| crystal | space group | case | theory | remark | result |
|---|---|---|---|---|---|
| Ru(0001) (clean surface) | - | tetrakis(dimethylamido)hafnium adsorbed on a full inhibitor layer of methanesulfonic acid (bound by MeSO3H → CH3SO3* + ½ H2; 5.7 per nm²), less one molecule per cell,, 1.57 nm² surface unit cell, gas-phase pressure of 10 Pa | transition-state theory on r2SCAN+rVV10 | not checked against measurements; the inhibitors move aside, over an unknown barrier; with estimated vibrations | log10 of the equilibrium fractional coverage by the intact molecule at 250 °C, ignoring reactions -5.4 |
| amorphous multicomponent oxide with In, Ga and Zn cations in a mole ratio of 1:3:6 | - | O atom (bonded to 2 In and 1 Zn; 2.43 Å from the defect) at an O vacancy holding one H (charge -1; as H on metal; the missing O was bonded to 2 In, 1 Ga and 1 Zn; nearest metals In at 2.0 Å, Zn at 2.0 Å, Ga at 2.5 Å, In at 2.6 Å and Zn at 3.1 Å) | HSE06 on r2SCAN geometries | such values missed their lab check; a learned potential made the glass; the structure isn't a minimum in HSE06; metals trap two of the electrons, and in HSE06 such forms are almost never as stable as charge +1; includes a lasting rearrangement of the glass | ¹⁷O quadrupolar coupling constant C_Q 3.55 MHz |
| oxidative addition reaction Co(CO)$_2$(NO) + Si$_2$H$_6$ → Co(SiH$_3$)$_2$(CO)$_2$(NO) in the gas phase | - | - | ωB97X-D3(BJ) | spin-contaminated; the path may end in a higher isomer of the product | d(Si–Si) of the cleaved bond in the product 4.58 angstrom; product Mayer bond order (MBO) for the broken Si–Si bond 0.03; Co–Si internuclear separation for the product's new bond 2.30 angstrom; MBO of the newly formed Co–Si bond in the product 0.76; q$_{Hirshfeld}$(Co) in the product -0.08 e |
| CaMgSi$_2$O$_6$ in non-crystalline form | - | reaction Mg-O + H2O → Mg-OH + H-O of one molecule with one Mg-O bond, at one 1.91 Å bond picked as typical, with the attacked Mg bonded to 4 O, and the leaving O to 1 Si, 1 Mg and 1 Ca at angles of 98° and 142° to the bond | r2SCAN+rVV10 | this method missed its lab check on reaction energies; a learned potential made the glass; other bonds change too; the search is unsure in glasses with a metal; the attacked bond doesn't fully break | product-state energy with the free molecule plus empty glass as the zero of energy (negative = more stable) 0.62 eV |
| thermal ALD of Ir on Ir(111) from Ir(MeCp)(cod), then O3, then H2 | - | doses: 10 Pa for 2 s then 100 Pa for 10 s then 100 Pa for 10 s, with 5 s purges, cod: 1,5-cyclooctadiene | a mean-field microkinetic model on r2SCAN+rVV10//rev-vdW-DF2 (worse than guessing on published processes) | this model missed its lab check; the model has no sink for the precursor's carbon, so any that stays limits growth; self-limited growth | net Ir deposition per ALD cycle at 300 °C 0.62 atoms/nm²; net Ir deposition per ALD cycle at 400 °C 1.3 atoms/nm² |
| amorphous SiO$_2$ with 4.1 OH groups/nm² | - | Sn atom (in C4H12N2Sn; bonded to 2 N, and to 2 O of the surface) of the adsorbed product of the step O-H* + O-Sn(NMe2)3* → (O)2Sn(NMe2)2* + HNMe2 (earlier: Sn(NMe2)4 binds at O-H and loses NMe2 as HNMe2), 0.69 nm⁻² coverage | HSE06 ΔSCF on r2SCAN+rVV10 geometries | its lab check passed, but had no case like this; one small patch, and a learned potential made the glass; the surface is metastable, as it has a lower form; its calibration, in a metal, may not carry over; the product may have lower forms | binding energy E$_b$ of the tin 3d5/2 level with respect to the vacuum level of the surface without adsorbates (calibrated to one measured line) 493.39 eV |
| bare Mo(110) slab | - | surface Mo atom (bonded to 10 Mo, and to C and O of the adsorbate; 0.1 Å above the adsorbate-free surface's top heavy atom; one of 6 alike) beside the adsorbed product of the step W(CO)5* → W(CO)4* + CO* (earlier: W(CO)6 dissociates at its bond to CO), 0.89 nm⁻² coverage | r2SCAN on r2SCAN+rVV10 geometries | the product may have lower forms | ground-state Bader charge of Mo 0.22 e; Bader charge on Mo in the core-hole state, including the charge of the hole -0.22 e; highest minus lowest initial-state Mo 3d5/2 core-level shift (CLS) among like atoms 0.48 eV |
| isolated system of one neutral oxygen atom and one neutral mercury atom | - | lowest electronic state found, classical scattering, repulsive part of the potential, vs. center-of-mass energy | scalar-relativistic r2SCAN | not checked against measurements | diffusion cross section at 100 eV 3.12 Å²; diffusion cross section at 300 eV 1.91 Å²; diffusion cross section at 1000 eV 0.991 Å²; diffusion cross section at 3000 eV 0.480 Å² |
| molecular O$_2$ interstitial defect in amorphous InZnO (In/Zn = 1/2) | - | at a site beside a void where it rests at charge 0 as a triplet O2 molecule, with O bonded to no metal, and O bonded to Zn at 2.34 Å, Zn at 2.44 Å, Fermi level at the conduction band minimum, against O2 gas | HSE06 (relaxed in HSE06) | a learned potential made the glass; not checked against measurements, and a related check on crystals missed; without dispersion; one site in one model; includes a lasting rearrangement of the glass | defect formation energy, q = 0 1.47 eV |
| interstitial H near the Si(001)/Si$_3$N$_4$ interface | - | Δz = 2.1 Å into Si from interface 1, 1 Si bonded in the +1 state, 1 Si in the -1 state | HSE06 | one site in one model; one charge is only metastable; this method missed its lab check | ε(0/-1) − E$_{VBM}$, Si 1.31 eV; E$_C$ − E$_t$ (0/-1, Si) -0.19 eV; 0/-1 trap level above the valence band edge of amorphous Si$_3$N$_4$ 2.83 eV; separation between the amorphous Si$_3$N$_4$ conduction-band edge and the 0/-1 trap level, E$_C$ − E$_t$ 1.61 eV |
| zinc-blende AlP | F-43m | Y replacing Al (YAl), neutral charge state, defect density 1×10²⁰ cm⁻³ | PBEsol (partly with r2SCAN force constants) + T-matrix and Boltzmann transport | the same calculation in r2SCAN missed its lab check; from a small supercell, whose images affect the defect strongly | average rate of phonon scattering by defects at 1 THz from bond-stiffness changes alone 0.62 ns⁻¹; average rate of phonon scattering by defects at 1.5 THz from bond-stiffness changes alone 4.9 ns⁻¹; average rate of phonon scattering by defects at 2 THz from bond-stiffness changes alone 51 ns⁻¹; average rate of phonon scattering by defects at 3 THz from bond-stiffness changes alone 130 ns⁻¹; average rate of phonon scattering by defects at 4 THz from bond-stiffness changes alone 75 ns⁻¹; average rate of phonon scattering by defects at 6 THz from bond-stiffness changes alone 41 ns⁻¹ |
| gaseous GaH(OH)2 | - | name: hydridodihydroxogallium | ωB97X-D3(BJ) | - | r(Ga-H) (center to ligand) 1.544 angstrom; r(Ga-O) (center to ligand) 1.788 angstrom; narrowest H–Ga–O angle 122 deg; maximum H–Ga–O valence angle 126 deg; angle subtended at Ga by two O atoms 113 deg |
| the gas-phase dissociative electron attachment e⁻ + Zn(OH)(Me-amd) → Zn(Me-amd) + OH⁻ | - | Me-amd: N,N'-dimethylacetamidinato | PBE0-D3(BJ)//ωB97X-D3(BJ) | not checked against measurements | thermochemical reaction threshold ΔE(0 K) 2.53 eV |
| amorphous multicomponent oxide with In, Ga and Zn cations in a mole ratio of 2:1:2 | - | O atom (neighbours Zn at 1.93 Å (which has 4 O), Zn at 1.98 Å (4 O), Zn at 2.00 Å (4 O), In at 2.11 Å (5 O); 2.29 Å from the defect) at an O vacancy (charge +2; the missing O was bonded to 1 Ga and 3 Zn; nearest metals Ga at 1.8 Å, Zn at 2.0 Å, Zn at 2.2 Å, Zn at 2.7 Å and In at 3.6 Å) | LAK with a full core hole on r2SCAN geometries | such values missed their lab check; a learned potential made the glass | defect-induced shift of the same atom's O K-edge onset 0.04 eV; defect-induced shift of the same atom's O K-edge absorption centroid -0.25 eV |
| wurtzite GaN alloyed with Ca and Si at 16.7% and 16.7% of the cation sites, respectively | - | (0001)-oriented film at +2% biaxial strain, single Ga$_{32}$Ca$_8$Si$_8$N$_{48}$ special quasirandom structure | r2SCAN+rVV10 | - | effective coordination number of nitrogen 3.3; average bond length of N 1.918 angstrom |
| gas-phase dissociative electron attachment e⁻ + CuCl(C2Me2) → Cu(C2Me2)⁻ (as loosely held pieces) + Cl | - | C2Me2: 2-butyne | B2GP-PLYP-D3(BJ)//ωB97X-D3(BJ) | not checked against measurements | thermochemical reaction threshold ΔE(0 K) 4.31 eV |